Q: What does DFT (PBEsol) give for the (100) surface of Cd3SSeTe in Imm2 (4.4 Å film)?
A: The valence band maximum below the vacuum level is 5.4 eV.

Q: What does HSE03 give for the ordered AlP0.2As0.8 (11-20) surface in R3m (film thickness 4.0 Å)?
A: The calculated band-gap energy is 2.5 eV.

Q: What does DFT (PBEsol) give for the C3TaZr2 (001) surface in I4/mmm (film thickness 20.6 Å)?
A: The γ_surf is 1.7 J/m².

Task: estimate the PET-OMat-S (machine-learned potential) result for the pyrite-type ruthenia (001) surface (film thickness 9.6 Å).
Answer: γ_surf 1.4 J/m²

Task: estimate the r2SCAN meta-GGA result for Cd3SSe2 in R3.
Answer: cell parameter a 7.418 Å and c-axis lattice parameter 20.95 Å

Q: What does DFT (PBE) give for the rock-salt indium mononitride (001) surface (film thickness 11.6 Å) (remark: doubtful)?
A: The vacuum work function is 4.2 eV.

Measurements on GaTe (C2/m) find an ionisation energy of 4.95 eV.
Task: estimate the PBE+D3 result for a two-dimensional crystal of α-gallium monotelluride (1-layer-thick film) (remark: doubtful: the k-mesh, or the interpolation on it, may be too coarse).
Answer: valence band maximum below the vacuum level 4.9 eV

Q: What does DFT (PBEsol) give for a neutral O vacancy in delafossite CuLaO2 in R-3m (32-atom host supercell, chemical potentials taken from the elemental phases) (remark: doubtful)?
A: The formation energy is 5.3 eV.

Task: estimate the DFT (PBEsol) result for a neutral Li-on-Ti antisite defect in O1-lithium titanium disulfide (36-atom host supercell, chemical potentials taken from the elemental phases).
Answer: formation energy 1.4 eV

Task: estimate the r2SCAN meta-GGA result for C substituting for N (site 2 of 4) in GeSi2N4 in P21/m (12.5% C).
Answer: total spin magnetic moment of the cell 1 μ_B and maximum spin magnetic moment on a single atom 0.383 μ_B

Measurements on Na3Sb (hexagonal, P63/mmc) find a band gap of 1.1 eV (n-type photocathode).
Q: What does r2SCAN meta-GGA give for the cubic Na3Sb (110) surface (film thickness 5.3 Å)?
A: The calculated lowest direct bandgap is 0.584 eV.

Task: estimate the DFT (PBE) result for the (001) surface of Ir2SbAsS2 in P21 (17.7 Å film) (remark: doubtful: it includes the strain energy of another functional's geometry).
Answer: γ_surf 1.1 J/m²

Task: estimate the DFT (PBEsol) result for Bi on the Si site (site 1 of 2) in ordered Ge0.5Si2.5N4 in I-4 (sublattice concentration 1/10) (remark: doubtful: the moment doesn't fit the electron count, so bands are partly filled on this k-mesh).
Answer: calculated widest gap in the density of states around EF 1.458 eV and calculated electronic gap between occupied and empty levels 0.000 eV

Q: What does HSE06 hybrid DFT give for a two-dimensional crystal of ordered Sb2Se1.5Te1.5 (remark: doubtful)?
A: The EA is 3.9 eV.

Task: estimate the DFT-LDA result for the ordered In0.5Ga0.5Sb (010) surface in Cm (film thickness 8.6 Å) (remark: doubtful: it includes the strain energy of another functional's geometry).
Answer: γ_surf 0.5 J/m²

Task: estimate the DFT-LDA result for Ta2VC3 in C2/m.
Answer: mean density of states in a window of roughly ±0.4 eV centred on EF 0.443 states/eV per atom